We ran TASK on AlCs2H6Li (space group Fm-3m) and found that its conduction-band effective mass is 0.48 m₀. When C4H4I2HgN2 (space group C2/c) is calculated with rVV10, the conduction-band effective mass is 0.50 m₀. We ran DFT-HSE06 on CaMgSi2P4 (space group I-4) and found that its conduction-band effective mass is 0.37 m₀. We ran DFT-HSE06 on AsBr2ClSr3 (space group P4/mmm) and found that its conduction-band effective mass is 0.40 m₀. We ran SOGGA11 on HHfITe (space group R3m) (+6.75% shear deformation between [1-100] and [0001]) (remark: doubtful) and found that its conduction-band effective mass is 0.71 m₀. We ran r2SCAN+D3(BJ) on C6H8B2Te4 (space group P-1) and found that its conduction-band effective mass is 1.70 m₀. We ran DFT-r2SCAN on O3SiZn (space group Pnma) and found that its conduction-band effective mass is 0.34 m₀. We ran DFT-PBEsol on scheelite-type GeO4Zr (ε_biax = -1.5% in the (001) plane, all other strains zero) and found that its conduction-band effective mass is 0.89 m₀. When delafossite InAgO2 (space group R-3m) (+1.12% shear strain between [1-100] and [11-20]) is calculated with SCAN+rVV10, the conduction-band effective mass is 0.31 m₀. When tetradymite-type Bi2Se2Te (under biaxial strain of +1.5% in the (11-20) plane) is calculated with r2SCAN+D3(BJ), the conduction-band effective mass is 0.16 m₀. We ran TASK on GeHfN2O (space group Cc) (under biaxial strain of -0.5% in the (001) plane) and found that its conduction-band effective mass is 1.93 m₀. When In2O6Sr3 (space group I4/mmm) (under biaxial strain of +1.5% in the (001) plane) is calculated with DFT-PBEsol, the conduction-band effective mass is 0.28 m₀. When C15H7Cl2N4O2 (space group P21/c) is calculated with rev-vdW-DF2, the conduction-band effective mass is 1.05 m₀. When ordered Mg0.4Hg0.6Te (space group I-4m2) is calculated with TASK, the conduction-band effective mass is 0.11 m₀. When AsCsK2O4 (space group I-42m) is calculated with rSCAN, the conduction-band effective mass is 0.44 m₀. When monoclinic C2Ca-III is calculated with MS2, the conduction-band effective mass is 0.51 m₀. When Cl6Ge2Pb (space group C2/m) (under uniaxial strain of -2% in the [100] direction) is calculated with LMBJ, the conduction-band effective mass is 0.68 m₀. We ran DFT-HSE06 on BeCdPb2Te4 (space group P3m1) and found that its conduction-band effective mass is 0.54 m₀. When wurtzite GaP (space group P63mc) (+3% shear strain between [1-100] and [0001]) is calculated with EV93, the conduction-band effective mass is 0.21 m₀. Experiment gives GaP (F-43m) an electron mass of 0.25 m_e (n-type, cyclotron mass, B along [100], pulsed-field cyclotron resonance). We ran rSCAN on ordered PbHf0.5Zr0.5O3 (space group Fm-3m) (in the Pb2HfTiO6 lattice) and found that its conduction-band effective mass is 0.27 m₀. We ran DFT (LDA) on AsH4Br (space group P4/nmm) (on the lattice of PH4Br) and found that its conduction-band effective mass is 0.65 m₀. When K3Se3TaTe (space group Cmc21) is calculated with DFT-PBEsol, the conduction-band effective mass is 1.04 m₀. When K2NiF4-type Ca2O4Si (space group I4/mmm) (external pressure of 8 GPa) is calculated with DFT-PBEsol, the conduction-band effective mass is 0.58 m₀. When At2ClY (space group R3m) is calculated with HSE06+D3, the conduction-band effective mass is 0.60 m₀.